Simulation summary

bare TiN(100) versus amorphous SiO2 with 4.1 OH per nm², initial uptake of MoOF4 after the inhibitor acetylacetone (enol) (100 Pa; a layer with a one-molecule gap in each cell wherever it stays), precursor at 10 Pa | transition-state theory on rev-vdW-DF2//r²SCAN+rVV10 (no better than guessing on published processes) (remark: this method missed its lab check on sticking probabilities; first steps on ideal surfaces, not a film's selectivity; one patch of a glass that a learned potential made; the slab has a lower form; this approach missed its lab check on selectivity; uptake on TiN(100) may be too high) | orders of magnitude in uptake-rate ratio, TiN(100) over SiO2, at 250 °C: 0.7 | orders of magnitude in uptake-rate ratio, TiN(100) over SiO2, at 400 °C: 1.5 | orders of magnitude in uptake-rate ratio, TiN(100) over SiO2, at 550 °C: 2.1